Calculated properties

Compound; Case; Functional; Remark; Result
amorphous SiO2 with 4.1 F per nm²; Hf atom (bonded to 4 N, and to O of the surface) of intact adsorbed Hf(NEtMe)4, coverage 0.69 per nm²; r2SCAN on r2SCAN+rVV10 geometries; "one small patch, and a learned potential made the glass; the surface is metastable, as it has a lower form"; "Q_Bader of Hf (ground state) 2.37 e; Q_Bader of Hf (final state, incl. core-hole charge) 2.37 e; adsorbate Bader electron gain in the core-hole state (overstates charge transfer) 0.12"
aminated m-HfO₂(001) (3.8 μ-NH₂ nm⁻², 3.8 μ-OH nm⁻²); "surface Hf atom (bonded to 5 O and N, and to Cl of the adsorbate; 1.2 Å below the adsorbate-free surface's top heavy atom) beside intact adsorbed BCl3, adsorbed at an areal density of 0.95/nm²"; r2SCAN on r2SCAN+rVV10 geometries; the surface is metastable, as it has a lower form; "Q_Bader of Hf (ground state) 2.61 e; Q_Bader of Hf (final state, incl. core-hole charge) 2.72 e"